Calculated properties

[PBE0-D3(BJ)] the gas-phase reaction AsH2(SiH3) → AsH2 + SiH3: As-Si bond length to the leaving ligand in the reactant = 2.365 Å, total Wiberg-Mayer bond order to the leaving ligand = 1.02, k_rel (relaxed force constant) of the bond undergoing dissociation = 165 N/m, Bader fragment charge of the leaving ligand before dissociation = 0.42 e, De to unrelaxed fragments = 281 kJ/mol